First-principles data

Nb2CAl (R-3m), gallium dopant on an aluminum site (Ga_Al), with 14.3% gallium; r2SCAN; D(E) averaged from about 0.4 eV below to about 0.4 eV above EF: 0.515 states/eV per atom